First-principles data

At the DD-PBE0 level, interstitial H in amorphous In-Ti oxide (In:Ti = 5:1) (remark: a learned potential made the glass; leaves out levels buried in the valence band) shows a site-to-site spread (SD) of the occupied H Kohn-Sham eigenvalue, charge state -1 of 0.17 eV.